* amorphous SiO2 surface with an OH density of 4.1 nm⁻², (1,3-cyclohexadiene)(p-cymene)ruthenium adsorbed on a full inhibitor layer of bis(dimethylamino)dimethylsilane (bound by SiMe2(NMe2)2 + H* → SiC4H12N* + C2H7N; 2.1 per nm²), less one molecule per cell,, 1.45 nm² cell, gas at 10 Pa: transition-state theory on optB88-vdW//r2SCAN+rVV10 (remark: not checked against measurements; one patch of a glass that a learned potential made; the reference layer relaxed to a lower form; the slab has a lower form; with estimated vibrations) log10 of the equilibrium fractional coverage by the intact molecule, ignoring reactions (250 °C) -3.4